DFT (LDA) run on Mg2CdZnO4 in P4/mmm finished: energy of formation = -2.17 eV/atom
DFT-PBEsol run on Sc2InN3 in P-3m1 (remark: doubtful: it includes the strain energy of another functional's geometry) finished: energy of formation = -1.32 eV/atom
PET-OMAD-S (machine-learned potential) run on In4GaBAs6 in No. 8 finished: energy of formation = -0.05 eV/atom
DFT-r2SCAN run on CuSn2ZnO4 in No. 99 (remark: doubtful: it includes the strain energy of another functional's geometry) finished: energy of formation = -1.12 eV/atom
LAK run on In2HfSiO7 in No. 8 (remark: doubtful: it includes the strain energy of another functional's geometry) finished: energy of formation = -2.77 eV/atom
DFT-r2SCAN run on SnSi5C6 in No. 156 finished: energy of formation = -0.07 eV/atom
SevenNet-l3i5 (machine-learned potential) run on ZrWN2 in No. 123 finished: energy of formation = -0.80 eV/atom
DFT-PBEsol run on In3Sc2AlN6 in No. 157 (remark: doubtful: it includes the strain energy of another functional's geometry) finished: energy of formation = -0.78 eV/atom
DFT-PBEsol run on Sr2TiMnO6 in No. 123 (remark: not the ground state) finished: energy of formation = -2.83 eV/atom
rev-vdW-DF2 run on BaSnO2 in No. 129 finished: energy of formation = -1.89 eV/atom
PET-MAD-S 1.6 (machine-learned potential) run on Au2PdIn in No. 123 finished: energy of formation = -0.30 eV/atom
LAK run on Sr2HfPbO6 in Fm-3m finished: energy of formation = -2.81 eV/atom